DFT results

unsupported (110) nanosheet comprising 6 cationic layers of t-HfO2 (P42/nmc), indexed in a 3.6 × 3.6 × 5.2 Å basis, double-sided HF adsorption, 1 per side per 26 Å² cell by HSE06 on r²SCAN+rVV10 geometries (remark: not checked against measurements; it may have no barrier to the lower form; sensitive to the arrangement of H; only metastable; the k-mesh can miss a band edge) -> ionisation energy (mean of both faces) 8.52 eV, electron affinity (mean of both faces) 2.76 eV, calculated band gap (counting any surface states) 5.75 eV
vacuum-separated Hf0.5Zr0.5O2 (101) slab containing 12 cation planes and constructed from the non-centrosymmetric orthorhombic structure (space group Pca2_1), polar axis: c, ordering: alternate Hf/Zr planes, positive face: F⁻ added, negative face: O → F, count on each face: 1 per 37 Å² cell by r²SCAN+rVV10 (remark: not checked against measurements; the k-mesh can miss a band edge) -> ionisation energy (polarization's positive face) 6.92 eV, ionisation energy (polarization's negative face) 7.21 eV, electron affinity (polarization's positive face) 2.98 eV, electron affinity (polarization's negative face) 3.27 eV, calculated band gap (counting any surface states) 3.94 eV
(111)-cut slab of cubic ZrO2 (P-43m) with 5 cationic layers and vacuum on both sides, surface loading of 2 H2O for every 45 Å² of each face by r²SCAN+rVV10 (remark: not checked against measurements; the film left that phase as it relaxed, and what it became depends on the search; sensitive to the arrangement of H; the k-mesh can miss a band edge) -> ionisation energy (face with the higher vacuum level) 6.82 eV, ionisation energy (face with the lower vacuum level) 6.59 eV, electron affinity (face with the higher vacuum level) 2.22 eV, electron affinity (face with the lower vacuum level) 1.99 eV, calculated band gap (counting any surface states) 4.60 eV